compound; symmetry; case; functional; remark; result
Ba2MgB2O6; #166; vacant boron site; HSE; further charges may be stable; "transition level above valence band (+1/-1) 2.21 eV; transition level below conduction band (+1/-1) 4.40 eV; transition level above valence band (-1/-3) 2.43 eV; transition level below conduction band (-1/-3) 4.17 eV"
cubic antiperovskite K3OI; -; interstitial oxygen; r2SCAN+rVV10 with HSE06 band edges; further charges may be stable; "transition level above valence band (0/-2) 2.08 eV; transition level below conduction band (0/-2) 0.29 eV"
monoclinic Li3BN2; -; interstitial boron; HSE; further charges may be stable; "transition level above valence band (-2/-3) 4.29 eV; transition level below conduction band (-2/-3) 0.41 eV"
In2Cu2TeS3; #5; tin on the indium site; DD-RSH-CAM; further charges may be stable; "transition level above valence band (+1/-1) 1.14 eV; transition level below conduction band (+1/-1) 0.20 eV"
AlGa3P4; #121; interstitial gallium; r2SCAN with HSE06 band edges; -; "transition level above valence band (+3/+1) 0.69 eV; transition level below conduction band (+3/+1) 1.60 eV"
MoFe2P12; Pbcn; P vacancy, site 8d at 0.17 0.02 0.8; HSE; further charges may be stable; "transition level above valence band (0/-1) 0.43 eV; transition level below conduction band (0/-1) 0.21 eV"
orthorhombic Bi2SiO5; #36; interstitial oxygen; r2SCAN with HSE06 band edges; further charges may be stable; "transition level above valence band (+3/+2) 0.52 eV; transition level above valence band (0/-2) 1.67 eV; transition level below conduction band (0/-2) 2.35 eV"
β-V2O5; #11; sulfur on the oxygen site, site multiplicity 2, Wyckoff letter e, coordinates 0.68 0.25 0.0; r2SCAN+rVV10 with HSE06 band edges; -; "transition level above valence band (+2/0) 2.26 eV; transition level below conduction band (+2/0) 0.63 eV"